Computed values

| crystal | system | theory | remark | piezoelectric constant d31 [pm/V] | piezoelectric constant d32 [pm/V] | piezoelectric constant d15 [pm/V] | piezoelectric constant d24 [pm/V] |
|---|---|---|---|---|---|---|---|
| polar orthorhombic (Pca21) HfO2 with Eu on 18.8% of the cation sites and compensating vacancies on 4.69% of the O sites | stress-free, one quasi-random Hf26Eu6O61 cell, single domain, axis 1 the long one and 3 along the polarization as counted from fluorite | DFT-PBEsol | not checked against measurements; the polar phase is strongly distorted; a more distorted form of the stress-free polar phase is lower | 3.0 | -1.4 | 5.2 | 9.3 |
| lanthanum- and titanium-doped Pca2_1 Hf0.5Zr0.5O2 with the two dopants on 12.5% and 6.25% of the cation sites respectively and 3.12% of the O sites vacant for charge compensation | stress-free, one Hf13Zr13La4Ti2O62 SQS, monodomain, 1 = long axis, 3 = polarization direction with fluorite as the nonpolar reference | DFT (LDA) | not checked against measurements; the polar phase is strongly distorted | 4.4 | -0.2 | 6.6 | 16.5 |